According to rev-vdW-DF2, the reaction Ir(Cp)* → Ir(cyclo[CCHCHCHCH])* + H* on Al/Ir-terminated IrAl(110) (remark: this method missed its lab check) has an activation barrier from the adsorbed reactant of 1.12 eV.
At the PBE0-D3(BJ)//ωB97X-D3(BJ) level, gaseous Ru(PH3) (name: (phosphine)ruthenium) (remark: not checked against measurements; a ground state's spin is unsure; an electronic state is unsure) shows an anion vertical detachment energy of 0.53 eV.
At the r2SCAN-D4//rev-vdW-DF2 level, solid Ni(C12H28NP2Te)2 (C12H28NP2Te has SMILES CC(C)P(N=P([Te-])(C(C)C)C(C)C)C(C)C) (P-1 molecular crystal with 1 formula unit in the primitive unit cell) (remark: the same calculation in rev-vdW-DF2 missed its lab check on differences between like compounds) shows a static sublimation energy (no vibrations) of 177.9 kJ/mol, a sublimation enthalpy at 298 K of 174.5 kJ/mol and a D4 dispersion part of the static sublimation energy of 126.2 kJ/mol.
At the r2SCAN ΔSCF on r2SCAN+rVV10 geometries level, a Cl atom (bonded to Hf; one of 2 alike) of intact adsorbed HfCl4 on bare Si(100), with buckled dimers (p(2×2)) (coverage 0.85 per nm²) (remark: not checked against measurements; at best metastable, as a reacted form is lower) shows an initial-state part of the Cl 2p3/2 shift (relative to Cl bonded to Hf in gaseous HfCl4) of -0.44 eV.
According to r²SCAN, an O atom (bonded to 2 In and 2 Ga; 2.87 Å from the defect) at an O vacancy (charge 0; the missing O was bonded to 3 In and 1 Zn; nearest metals Zn at 1.7 Å, In at 1.8 Å, In at 2.6 Å, In at 3.1 Å and In at 3.3 Å) in amorphous InGaZnO4 (cooled at 3 K/ps) (remark: not checked against measurements; a learned potential made the glass; with the core hole its sign may differ) has an initial-state O 1s binding-energy shift (relative to its element's mean in the defect-free film) of -0.33 eV and an initial-state O 1s binding-energy shift (relative to the same atom without the defect) of -0.14 eV.
According to PBEsol + Landauer transport, Al substituting for Cu at the asymmetric 37° grain boundary (-4 -3 5)/(-1 0 1) in θ-CuAl2 (lowest-energy configuration found, 6.94 antisites/nm²) (remark: the same calculation in r2SCAN missed its lab check on pure metals' clean boundaries; includes any change in the boundary's own structure; a lower structure may exist; may not be converged) has a specific resistance added to the clean boundary's of 0.006 fΩ m².
At the r²SCAN level, substitutional potassium (K_C) in diamond (C) (remark: the spin is unsure) shows a local moment on the K atom (charge -1, in its PAW sphere) of 0.42 μB and a local moment on the K atom (charge -2, in its PAW sphere) of 0.18 μB.
According to ωB97M-V//ωB97X-D3(BJ), gaseous ScMe⁻ (anion of: methylscandium) has a ground-state spin multiplicity of 2.
At the PBEsol level, Ta in bcc Mo at the Σ = 3 symmetric tilt boundary, GB plane (112), rotation axis [1-10] (Γ = 1/0.73 atoms/nm²) (remark: the same calculation in r2SCAN missed its lab check) shows a segregation energy from a substitutional site in bulk Mo (negative if bound) (most stable site) of 0.04 eV.
According to r2SCAN ΔSCF on r2SCAN+rVV10 geometries, a Hf atom (in Cl3HHfLaO2; bonded to O and 3 Cl, and to O of the surface) of the adsorbed product of the step La-O-H* + HfCl4 → La-O-HfCl3* + HCl (earlier: LaCp3 binds at O-H and loses Cp as CpH, then H2O replaces the grafted group's Cp with OH, releasing CpH (twice)) on hydroxylated α-cristobalite SiO2(101) (single silanols, 4.9 OH/nm²) (θ = 0.61 nm⁻²) (remark: its lab check passed, but had no case like this; its calibration, in a metal, may not carry over; the product may have lower forms; less sure, as electrons probably drifted into a level that the hole pulls down; less sure for a transition metal in a compound) has a core-level Hf 4f7/2 binding energy (from the vacuum level of the adsorbate-free surface, calibrated to one measured line) of 22.45 eV.
At the r2SCAN+rVV10 level, HfO2 in the non-polar Pbcn phase with W substituting on 12.5% of cation sites and cation vacancies on 6.25% of cation sites compensating the charge (zero pressure, one Hf26W4O64 SQS) (remark: not checked against measurements) shows an energy relative to the polar Pca21 phase of 4.5 meV per formula unit.
At the harmonic transition-state theory on RPBE//rev-vdW-DF2 level, the reaction cyclo[CH2CH2CHCHCH]* → CpH* + H* on Si-terminated IrSi(011) (axes b < a < c) shows a log10 of the forward rate constant in s⁻¹ (200 °C) of 1.1, a log10 of the forward rate constant in s⁻¹ (300 °C) of 3.2, a log10 of the forward rate constant in s⁻¹ (400 °C) of 4.7 and a log10 of the backward rate constant in s⁻¹ (300 °C, per site at unit coverages) of 4.4.